Computed values

Formula	Symmetry	System	Theory	Remark	Result
BeCuAgGeS₄	I4̄, no. 82	-	DFT (PBEsol)	-	lowest q = 0 optical phonon frequency ν_opt (minus sign if imaginary) 68.19 cm⁻¹
Ag₃Cd	Pm3̄m, no. 221	-	DFT (r2SCAN)	-	lowest q = 0 optical phonon frequency ν_opt (minus sign if imaginary) 99.88 cm⁻¹
ScIn₃Ga₂N₆	P3m1, no. 156	-	hybrid DFT (HSE06)	-	lowest q = 0 optical phonon frequency ν_opt (minus sign if imaginary) 52.48 cm⁻¹
Rb₂NaP	P6₃/mmc, no. 194	-	DFT (LDA)	-	lowest q = 0 optical phonon frequency ν_opt (minus sign if imaginary) 53.77 cm⁻¹
Cu2CdGeSeTe3	Cm	+0.75% biaxial strain in the (001) plane	MACE-MPA-0 (machine-learned potential)	-	lowest q = 0 optical phonon frequency ν_opt (minus sign if imaginary) 45.75 cm⁻¹
Ca₄Zn	I4/mmm, no. 139	-	DFT (r2SCAN)	-	lowest q = 0 optical phonon frequency ν_opt (minus sign if imaginary) 67.20 cm⁻¹
MgIn2GeO6	R3	-	DFT (r2SCAN)	-	lowest q = 0 optical phonon frequency ν_opt (minus sign if imaginary) 143.4 cm⁻¹; average high-frequency dielectric constant 3.967; static refractive index n(0) averaged over directions 1.992; refractive index difference ne − no -0.055
ScZrZn	P4/nmm, no. 129	-	hybrid DFT (HSE06)	-	lowest q = 0 optical phonon frequency ν_opt (minus sign if imaginary) 99.10 cm⁻¹
TaW2CN2	C2	at 5 GPa	PET-OMat-S (machine-learned potential)	-	lowest q = 0 optical phonon frequency ν_opt (minus sign if imaginary) 199.7 cm⁻¹
TaNiCuSi₂	I4̄m2, no. 119	-	SG4	-	lowest q = 0 optical phonon frequency ν_opt (minus sign if imaginary) 140.7 cm⁻¹
CaAg₂S₂	I4/mmm, no. 139	-	SevenNet-0 (machine-learned potential)	-	lowest q = 0 optical phonon frequency ν_opt (minus sign if imaginary) -28.60 cm⁻¹
CaInLaGa	F-43m	-	PET-OMat-S (machine-learned potential)	-	lowest q = 0 optical phonon frequency ν_opt (minus sign if imaginary) 87.39 cm⁻¹
CaZn₂PBr₃	Pm, no. 6	-	PET-OMAD-S+D3(BJ) (machine-learned potential)	-	lowest q = 0 optical phonon frequency ν_opt (minus sign if imaginary) 47.97 cm⁻¹
NiSiO₃	R3̄, no. 148	-2.25% strain applied along the [0001] axis	MACE-MPA-0 (machine-learned potential)	-	lowest q = 0 optical phonon frequency ν_opt (minus sign if imaginary) 170.7 cm⁻¹
Ag₄CuAu₃As₄	I4̄2m, no. 121	-	MACE-MPA-0 (machine-learned potential)	-	lowest q = 0 optical phonon frequency ν_opt (minus sign if imaginary) 28.95 cm⁻¹
Ca₂CuO₂F₂	I4/mmm, no. 139	-	DFT (LDA)	-	lowest q = 0 optical phonon frequency ν_opt (minus sign if imaginary) -112.5 cm⁻¹
Na₂K₂SSe	P4mm, no. 99	-	DFT (PBEsol)	doubtful: two programs disagree under PBEsol	lowest q = 0 optical phonon frequency ν_opt (minus sign if imaginary) -59.97 cm⁻¹
TlVOBr3Cl	P1	-	rVV10	-	lowest q = 0 optical phonon frequency ν_opt (minus sign if imaginary) 31.15 cm⁻¹
CsBiSTe	R3m, no. 160	-	DFT (PBEsol)	-	lowest q = 0 optical phonon frequency ν_opt (minus sign if imaginary) 43.80 cm⁻¹; average high-frequency dielectric constant 9.893; directionally averaged lattice thermal conductivity κL at room temperature 1.339 W/(m·K); phonon thermal conductivity perpendicular to the c-axis at room temperature 1.461 W/(m·K); c-axis κ_lat at room temperature 1.096 W/(m·K); κl,avg (300 K, no isotope scattering) 1.342 W/(m·K)
AuGaS₂	I4̄2d, no. 122	-	hybrid DFT (HSE06)	-	lowest q = 0 optical phonon frequency ν_opt (minus sign if imaginary) -32.61 cm⁻¹
K₂BaTa₂O₇	I4/mmm, no. 139	external pressure of 8 GPa	hybrid DFT (HSE06)	-	lowest q = 0 optical phonon frequency ν_opt (minus sign if imaginary) 75.62 cm⁻¹
ZrAgCu₄	F4̄3m, no. 216	-	MACE-MPA-0 (machine-learned potential)	-	lowest q = 0 optical phonon frequency ν_opt (minus sign if imaginary) 98.53 cm⁻¹
MgTi2O4	Fd-3m	+3% biaxial strain in the (110) plane	PET-OMat-S (machine-learned potential)	-	lowest q = 0 optical phonon frequency ν_opt (minus sign if imaginary) 137.2 cm⁻¹
HfRuRhGa	F4̄3m, no. 216	biaxially strained by +4.5% in the (001) plane	N12	-	lowest q = 0 optical phonon frequency ν_opt (minus sign if imaginary) 137.3 cm⁻¹
AgZn₂GaTe₄	I4̄2m, no. 121	-	DFT (PBEsol)	-	lowest q = 0 optical phonon frequency ν_opt (minus sign if imaginary) 41.87 cm⁻¹
InAlP₂	I4̄2d, no. 122	biaxially strained by -3% in the (001) plane	PET-OMat-S (machine-learned potential)	-	lowest q = 0 optical phonon frequency ν_opt (minus sign if imaginary) 78.36 cm⁻¹
Hf₂Mo	Cmcm, no. 63	-1% strain applied along the [010] axis	MACE-MPA-0 (machine-learned potential)	-	lowest q = 0 optical phonon frequency ν_opt (minus sign if imaginary) 70.24 cm⁻¹
wolframite-type MgWO4	P2/c	-2% biaxial strain in the (001) plane	DFT (PBEsol)	-	lowest q = 0 optical phonon frequency ν_opt (minus sign if imaginary) 99.20 cm⁻¹
In₂STe₂	Imm2, no. 44	-	DFT (PBEsol)	-	lowest q = 0 optical phonon frequency ν_opt (minus sign if imaginary) 46.35 cm⁻¹; directionally averaged lattice thermal conductivity κL at room temperature 2.105 W/(m·K); κl,avg (300 K, no isotope scattering) 2.120 W/(m·K)
TiCl4	I-42m	-	DFT (LDA)	-	lowest q = 0 optical phonon frequency ν_opt (minus sign if imaginary) 71.74 cm⁻¹
CuGa₃As₂Te₂	P4̄m2, no. 115	+1% (110) biaxial strain, out-of-plane dimension fixed	DFT (r2SCAN)	-	lowest q = 0 optical phonon frequency ν_opt (minus sign if imaginary) 50.64 cm⁻¹
RbF₂	I4/mmm, no. 139	-	DFT (r2SCAN)	-	lowest q = 0 optical phonon frequency ν_opt (minus sign if imaginary) 96.44 cm⁻¹